DFT results

Formula, Space group, Functional, Conduction-band effective mass [m_0]
RbCsMg2F6, "P4/mmm, #123", r2SCAN meta-GGA, 0.45